DFT results

DFT (PBEsol) run on Li₂InAlSe₂S₂ in C2 finished: directionally averaged hole effective mass (harmonic mean) = 0.604 m₀, GH = 17.00 GPa, E_VRH = 44.60 GPa, maximum phonon frequency at Γ (simulation cell) = 424.0 cm^-1, mixing enthalpy with respect to I4̄ Li₂InAlSe₄ and I4̄ Li₂InAlS₄ = 3.311 meV/atom, ν_VRH = 0.312
hybrid DFT (HSE06) run on ScTe₂ in C2/m finished: calculated band gap = 0.00 eV
evGW@r2SCAN run on Ge2BiSbSe5 in Cm, -1% uniaxial strain along [100] finished: calculated lowest direct bandgap = 0.429 eV
mBEEF run on Si₂GeC in Cm finished: mixing enthalpy with respect to P63mc SiC and P63mc SiGe = 274.4 meV/atom
optB86b-vdW run on ordered Zn₀.₅Hg₀.₅Se in Cm finished: heat of formation = -0.39 eV per atom
DFT (r2SCAN) run on Tl₂MgF₄ in I4/mmm finished: calculated band gap = 4.04 eV
PET-OMAD-S (machine-learned potential) run on Mg2SnSiN4 in I-4 finished: single-crystal elastic constant C44 = 113.5 GPa, ν_VRH = 0.294, longitudinal acoustic velocity (polycrystalline average) = 7.524 km/s, aggregate shear-wave velocity VS = 4.065 km/s, Debye characteristic temperature from elastic data = 586.0 K
PET-OMat-S (machine-learned potential) run on c-BP, +4.5% shear strain between [001] and [110] finished: strain energy = 12.78 meV/atom, shear stress component = 7.701 GPa
RPA@r2SCAN run on HfRuRh₂B in P4/mmm finished: heat of formation = -0.65 eV per atom
SCAN+rVV10 run on NiAs-type IrSn finished: calculated band gap = 0.00 eV
hybrid DFT (HSE06) run on YPt2Zn3 in Imm2 finished: heat of formation = -0.83 eV per atom
RPA@PBEsol run on V₂MoFe in Fm3̄m (remark: doubtful: it includes the strain energy of another functional's geometry) finished: heat of formation = -0.12 eV per atom
hybrid DFT (HSE06) run on La₆Sn₃O₂ in I4/mmm (remark: without LO-TO splitting) finished: highest Γ-point phonon frequency = 289 cm^-1
DFT (r2SCAN) run on Zr6FeIn2 in P-62m finished: softest optical mode frequency at q = 0 (negative if unstable) = 61.71 cm^-1
DFT (r2SCAN) run on ordered W₀.₅Mo₂.₅Pt in P4̄m2 finished: heat of formation = -0.08 eV per atom
r2SCAN+rVV10 run on cinnabar (HgS) in P3221, -0.75% uniaxial strain along [0001] finished: strain energy = 0.189 meV/atom, longitudinal stress in uniaxial tension (+) or compression (−) = -0.286 GPa
DFT (r2SCAN) run on Cu₂In in C2/c, -1.2% biaxial strain in the (010) plane finished: cell parameter a = 8.006 Å, lattice constant b = 4.883 Å, cell length c = 5.386 Å, crystallographic density Dx = 9.158 g/cm3, mean distance to the closest neighbouring atom = 2.590 Å, min. In–1NN distance = 2.677 Å
vdW-DF2 run on BaSnTeO₆ in P6̄c2 finished: directionally averaged hole effective mass (harmonic mean) = 2.225 m₀, GH = 34.06 GPa, E_VRH = 89.21 GPa, single-crystal elastic constant C11 = 163.3 GPa, single-crystal elastic constant C12 = 85.95 GPa
DFT (r2SCAN) run on La₂GdAl₃Te₆ in P1 finished: heat of formation = -1.17 eV per atom
SevenNet-0 (machine-learned potential) run on SnPbSi₄C₂Ge₄ in Cm finished: bulk modulus B = 67 GPa
hybrid DFT (HSE06) run on Y₃HfCu₂ in P4/mmm finished: volume = 23.2 A^3/atom
mTASK run on CaSe₃ in Aea2 finished: effective mass of electrons = 0.51 m₀
WC run on LiMg₂NS in P4/mmm finished: directionally averaged hole effective mass (harmonic mean) = 0.572 m₀
PET-OMat-S (machine-learned potential) run on Sn5S2Se2Te in R3m finished: GH = 9.81 GPa, E_VRH = 26.74 GPa, single-crystal elastic constant C11 = 68.15 GPa, single-crystal elastic constant C12 = 22.87 GPa, single-crystal elastic constant C13 = 26.04 GPa, single-crystal elastic constant C33 = 30.88 GPa
PET-OMat-S (machine-learned potential) run on CrB₂ in R3̄m, on the lattice of MoB2 (remark: without LO-TO splitting) finished: highest Γ-point phonon frequency = 884 cm^-1
hybrid DFT (HSE06) run on CsCaCuSe₂ in Cmme finished: calculated band gap = 3.22 eV
optB88-vdW run on SnTeS4 in P2/m finished: calculated lowest direct bandgap = 1.104 eV
DFT (LDA) run on LaTi₂CoPd in I4mm finished: volume = 18.0 A^3/atom
PET-MAD-S 1.6 (machine-learned potential) run on CaCdZn₂S₄ in Amm2, +1.5% uniaxial strain along [100] finished: strain energy = 0.956 meV/atom, longitudinal stress in uniaxial tension (+) or compression (−) = 0.858 GPa
rVV10 run on CaClI in C2/m, +3% uniaxial strain along [001] (remark: without LO-TO splitting) finished: highest Γ-point phonon frequency = 231 cm^-1
DFT (r2SCAN) run on Na3BiS4 in I-42m (remark: doubtful) finished: directionally averaged hole effective mass (harmonic mean) = 2.108 m₀
r2SCAN+D4 run on RbMgTlF₄ in I4mm, -2.4% biaxial strain in the (001) plane finished: strain energy = 6.858 meV/atom, average in-plane normal stress (+ tensile, − compressive) = -2.977 GPa